Simulation summary

RP-structured Ba4Zr3O10 (stress-free, space group I4/mmm, the ideal Ruddlesden-Popper cell's axes a ≤ b) was studied in r2SCAN+rVV10 (remark: this method missed its lab check), where its soft-mode fraction of the ionic dielectric tensor component ε_ion,aa equals 0.57 and its proportion of the ionic dielectric response along b arising from the soft phonon equals 0.57.

Within LDA, Be-alloyed rock-salt MgO containing 2 Be in place of Mg per 16 formula units (one quasi-random cell, (001) film clamped to the lattice of VN, space group P1, pseudocubic axes a ≤ b) (remark: the same calculation in r2SCAN+rVV10 missed its lab check; r2SCAN+rVV10 missed a lab check of how strain shifts anatase's soft mode) is found to have a soft-mode fraction of the ionic dielectric tensor component ε_ion,aa of 0.08 and a relative contribution of the soft mode to the lattice dielectric constant along c of 0.10.